First-principles data

| compound | case | functional | remark | segregation energy from a substitutional site in bulk Cu (negative if bound) (most stable site) [eV] |
|---|---|---|---|---|
| Al at the Σ11 (332)[11̄0] symmetric tilt grain boundary of fcc Cu | solute coverage of one atom per 1.20 nm² | RPBE | the same calculation in r2SCAN missed its lab check | -0.07 |